DFT results

With r²SCAN+rVV10, we obtain for an F atom (bonded to 3 Rh of the surface) of the adsorbed product of the step WF6 → WF5* + F* on bare Rh(111) (coverage 1.01 per nm²) (remark: the product may have lower forms) a distance from F to the nearest surface Rh atom of 2.21 Å, a distance from F to the farthest surface Rh atom bonded to it of 2.24 Å and a height above the topmost non-hydrogen atom of the adsorbate-free surface of 1.6 Å.